First-principles data

Formula & Symmetry & System & Functional & Remark & Result \\
\hline
BN (boron nitride) & No. 194 & (10-10) surface plane, layered hexagonal structure, 17.3 Å slab, relaxed in the 1×1 cell, cut between atomic planes 1.44 Å apart, with B and N outermost on both sides & r2SCAN+rVV10 & may be a surface state & ionization potential (IP) of the highest occupied state 6.66 eV \\
AlN (aluminum nitride) & No. 186 & cleavage along a (10-10) plane doped with B at Al sites, hexagonal wurtzite, boron at 1.62 atoms per nm² or 1 per 4 primitive cells in the plane, uncharged cell, split between atomic planes 1.79 Å apart exposing Al and N on both surfaces, B on the relaxed free surface after separation & DFT-r2SCAN & may depend on the slab's thickness; may be a surface state & E$_{vac}$ − E$_{HOMO}$ for the surface with B 5.99 eV \\
PbTe (lead telluride) & No. 225 & (110) surface plane, slab: 16.2 Å, cut: stepped, 2D cell: 6.54 Å × 9.24 Å & DFT-r2SCAN & may be a surface state & ionization potential (IP) of the highest occupied state 4.93 eV \\
MoS$_{2}$ (molybdenum disulfide) & No. 194 & (0001) surface plane, 2H polytype, 24.9 Å slab, relaxed in the 1×1 cell, cut between atomic planes 3.10 Å apart, with S outermost on both sides & r2SCAN+rVV10 & may be a surface state & ionization potential (IP) of the highest occupied state 5.55 eV \\
MgF2 & P42/mnm & (101) surface, rutile-type structure, 17.7 Å slab, relaxed in the 1×1 cell, cut between atomic planes 1.00 Å apart, with F outermost on both sides & DFT-r2SCAN & may be a surface state & ionization potential (IP) of the highest occupied state 8.79 eV \\
Si (silicon) & No. 227 & cleavage along a (111) plane doped with Ge at Si sites, Ge at the cleaved surface after relaxation, Ge areal density 1.95 nm⁻², i.e. 1 per 4 in-plane primitive cells, uncharged cell, interlayer spacing 2.36 Å at the cut & DFT-r2SCAN & may depend on the slab's thickness; may be a surface state & E$_{vac}$ − E$_{HOMO}$ for the surface with Ge 4.98 eV \\
InSb (indium antimonide) & No. 216 & (110) surface plane, 18.5 Å slab model cleaved across an interlayer gap of 2.32 Å, relaxed with (1×1) periodicity, each face ending in In and Sb atoms & DFT-r2SCAN & may be a surface state & ionization potential (IP) of the highest occupied state 4.73 eV \\
InAs (indium arsenide) & No. 216 & (110) surface plane, 19.4 Å slab model cleaved across an interlayer gap of 2.16 Å, relaxed with (1×1) periodicity, each face ending in In and As atoms & DFT-r2SCAN & may be a surface state & ionization potential (IP) of the highest occupied state 5.09 eV \\
HfO$_{2}$ (hafnium oxide) & No. 14 & (-111) surface plane, baddeleyite structure, axes a < b < c, β = 100°, 15.7 Å slab, relaxed in the 1×1 cell, cut between atomic planes 0.67 Å apart, with O outermost on both sides & DFT-r2SCAN & may be a surface state & ionization potential (IP) of the highest occupied state 6.82 eV \\
La2O3 & P-3m1 & (0001) surface, A-type structure, 18.4 Å slab, relaxed in the 1×1 cell, cut between atomic planes 1.79 Å apart, with O outermost on both sides & DFT-r2SCAN & may be a surface state & ionization potential (IP) of the highest occupied state 5.71 eV \\
LiF & Fm-3m & (110) surface, 15.5 Å slab, relaxed in the 1×1 cell, cut between atomic planes 1.41 Å apart, with Li and F outermost on both sides & DFT-r2SCAN & may be a surface state & ionization potential (IP) of the highest occupied state 7.52 eV \\
CaF$_{2}$ (calcium fluoride) & No. 225 & (111) surface plane, fluorite, relaxed 1×1 slab, thickness 15.7 Å, interlayer spacing at the cut 1.57 Å, F termination on both faces & DFT-r2SCAN & may be a surface state & ionization potential (IP) of the highest occupied state 8.50 eV \\